Computed values

Formula, Space group, System, Theory, Remark, WF [eV], lab value
CrAl3, P63/mmc, "(0001)-oriented surface, 6.8 Å film", r2SCAN, doubtful, 4.27, -
ZrAu2Al, P63/mmc, "(10-10) surface, 7.6 Å film", PBEsol, -, 4.29, -
Ti6NiAs2, -, "thin film exposing the (10-10) face, about 12 Å thick (on the ordered crystal's own axes)", r2SCAN, doubtful, 3.76, -
V10Mn, C2/m, "(100)-oriented surface, 6.9 Å film", PBEsol, -, 3.94, -
CaP3, -, "thin film exposing the (110) face, about 11 Å thick", HSE06, -, 4.07, -
4H-Ag, -, "(11-20)-oriented surface, 8.6 Å film", LDA, doubtful, 4.60, Ag (phase not stated): work function = 4.3 eV (average of many determinations)
Zr2Ti3N5, Immm, "(010)-oriented surface, 4.4 Å film", r2SCAN+SOC, -, 2.63, -
TaIr2, -, "(010) film, about 12 Å thick, with Au for the outermost Ir", r2SCAN, -, 4.77, -
LaAgCu, C2/m, "(100)-oriented surface, 8.1 Å film", HSEsol, -, 2.64, -
BaSr2CaSb2O, I4mm, "(100)-oriented surface, 12.3 Å film", LDA, -, 2.27, -
Hf2Zr3C2N3, I4/mmm, "(110) surface, 9.2 Å film", HSE12s, -, 2.44, -
MnNb2S6, C2/m, "nanosheet, 2 layers", HSE06, not the ground state, 5.98, -
Hf3TaSe8, -, sheet, v2-sregTM, -, 5.03, -
Ir4Co5, I4/mmm, "(100) surface, 7.7 Å film", optPBE-vdW, -, 4.84, -
ZrRhAs, Pnma, "(010)-oriented surface, 7.8 Å film", rVV10, -, 4.44, -
Co2PtNi2, -, "(001) film, about 8 Å thick ({110} on the underlying tetragonal axes), with Pd for the outermost Co", PBEsol, -, 4.52, -